Computed values

rocksalt SrS / B3LYP (remark: without LO-TO splitting) / highest zone-center phonon: 170 cm⁻¹; vs experiment: zone-centre TO phonon = 194 cm⁻¹ (NaCl type)